Computed values

Si-terminated Mo$_{5}$Si$_{3}$(110) with an adlayer of H atoms (simulation cell of 1.01 nm² in the surface plane) was studied in harmonic free energies on rev-vdW-DF2 (remark: not checked against measurements; rough, and ignores reactions), where its steady coverage at thermodynamic equilibrium under 10 Pa H$_{2}$ at 200 °C equals 1.0 per nm², its steady coverage at thermodynamic equilibrium under 10 Pa H$_{2}$ at 300 °C equals 0.0 per nm² and its steady coverage at thermodynamic equilibrium under 10 Pa H$_{2}$ at 400 °C equals 0.0 per nm².

An O atom (bonded to 1 In, 1 Ga and 1 Zn; 2.66 Å from the defect) at an O vacancy (charge +2; the missing O was bonded to 2 Ga and 1 Zn; nearest metals Ga at 1.8 Å, Zn at 2.0 Å, Ga at 2.1 Å, Ga at 3.3 Å and Ga at 3.7 Å) in low-density non-crystalline InGaZnO$_{4}$ (mass density 5.53 g/cm³) was studied in r2SCAN meta-GGA (remark: not checked against measurements; a learned potential made the glass; without the cell's charged background, about 0.2 eV higher per unit of positive charge; with the core hole its sign may differ), where its ΔE$_{B}$(O 1s, initial state) with respect to the pristine-film O average equals 0.07 eV and its change in the atom's initial-state O 1s binding energy on introducing the defect equals 0.61 eV.

Within transition-state theory on PBE0-D3(BJ), the gas-phase reaction GeH3(NEt2) → GeH2 + HNEt2 (remark: not checked against measurements) is found to have a common logarithm of the unimolecular rate coefficient in the high-pressure limit (s⁻¹), 200 °C of -9.3, a common logarithm of the unimolecular rate coefficient in the high-pressure limit (s⁻¹), 300 °C of -5.3 and a common logarithm of the unimolecular rate coefficient in the high-pressure limit (s⁻¹), 400 °C of -2.5.

The reaction BH3(g) → BH2* + H* (dissociative adsorption) at two bonded surface atoms (bare Ge and bare Ge) on H/Ge(110) surface, H-covered everywhere but the reaction site (1.36 nm² slab cell) was studied in HSE06-D3(BJ)//r2SCAN+rVV10 with a ωB97M-V cluster correction (remark: not checked against measurements), where its binding energy before reaction (negative if bound) equals -1.01 eV and its reaction energy with the separated reactants as the zero of energy, to the product equals -1.38 eV.

Within r2SCAN meta-GGA, a Ga atom (bonded to 4 O at 1.83 to 1.87 Å) in In-Ga-Zn oxide (amorphous, 1:3:6 metal atomic ratio) (pristine, quenched model 2) (remark: such values missed their lab check; a learned potential made the glass) is found to have a C_Q (e²qQ/h) of ⁷¹Ga of 14.6 MHz and a quadrupolar asymmetry of 0.81.

A C atom (in C6H18HfN3; bonded to 3 H and N; one of 6 alike) of the adsorbed product of the step Hf(NMe2)4 → Hf(NMe2)3* + NMe2* on clean W(110) (0.88 nm⁻² coverage) was studied in PBEsol ΔSCF on r2SCAN+rVV10 geometries (remark: not checked against measurements; the product may have lower forms), where its C 1s core-level shift relative to C bonded to 3 H and N in gas-phase Hf(NMe2)4 (adsorbate-free surface's work function added) equals -0.62 eV.

Within RPBE + Boltzmann transport, Os (P63/mmc) is found to have a phonon-limited electron mean free path at 295 K along the a axis, calculated as ρλ divided by the phonon-limited resistivity of 7.31 nm, an electron mean free path λ along c at 295 K, from the ρλ product and the phonon-limited resistivity of 7.25 nm, an a-axis electron mean free path at 295 K (current-weighted average) of 7.98 nm and a current-weighted electron MFP along c at 295 K of 7.79 nm.

An O atom (bonded to 4 In at 2.16 to 2.24 Å) in amorphous In-Ga-Zn oxide (In:Ga:Zn = 5:1:3) (defect-free, quenched sample 3) was studied in HSE06 on r2SCAN geometries (remark: such values missed their lab check; a learned potential made the glass), where its ¹⁷O QCC (C_Q) equals 2.43 MHz.